Simulation summary

## TaRuSn16Zr6O48 (P-31m)
r²SCAN results
density: 6.62 g/cm³
cohesive energy: 5.52 eV/atom